Calculated properties

[scalar-relativistic MP2] single gas-phase pair of neutral Ru and Rh atoms, head-on approach along the lowest potential curve found, at the stated c.m. energy (remark: not checked against measurements): minimum internuclear distance at a collision energy of 100 eV = 1.119 Å, minimum internuclear distance at a collision energy of 300 eV = 0.910 Å, minimum internuclear distance at a collision energy of 1000 eV = 0.690 Å, minimum internuclear distance at a collision energy of 3000 eV = 0.491 Å
[scalar-relativistic LDA] single gas-phase pair of neutral K and Mn atoms, head-on approach along the lowest potential curve found, at the stated c.m. energy (remark: not checked against measurements): minimum internuclear distance at a collision energy of 1000 eV = 0.4855 Å, minimum internuclear distance at a collision energy of 3000 eV = 0.3255 Å
[scalar-relativistic Hartree-Fock] single gas-phase pair of neutral Mo and Os atoms, head-on approach along the lowest potential curve found, at the stated c.m. energy (remark: not checked against measurements): minimum internuclear distance at a collision energy of 300 eV = 0.949 Å, minimum internuclear distance at a collision energy of 1000 eV = 0.719 Å, minimum internuclear distance at a collision energy of 3000 eV = 0.528 Å
[scalar-relativistic Hartree-Fock] single gas-phase pair of neutral O and Te atoms, head-on approach along the lowest potential curve found, at the stated c.m. energy (remark: not checked against measurements): minimum internuclear distance at a collision energy of 1 eV = 1.537 Å, minimum internuclear distance at a collision energy of 3 eV = 1.471 Å, minimum internuclear distance at a collision energy of 10 eV = 1.333 Å, minimum internuclear distance at a collision energy of 30 eV = 1.163 Å, minimum internuclear distance at a collision energy of 100 eV = 0.934 Å, minimum internuclear distance at a collision energy of 300 eV = 0.692 Å